First-principles data

the Zr-Pt-Zn compound ZrPt2Zn (No. 59) was studied in r2SCAN meta-GGA, where its real permittivity ε′ at 633 nm equals 4.7 and its ε″(633 nm) equals 22.

Within HSE06 hybrid DFT, ScAgSn (P63mc) is found to have a computed band gap with SOC of 0.00 eV.